Calculated properties

B6C3SeS2, 2D sheet; r2SCAN+rVV10 (remark: doubtful: it includes the strain energy of another functional's geometry); mixing energy relative to isostructural B2CSe and B2CS sheets -10.55 meV per atom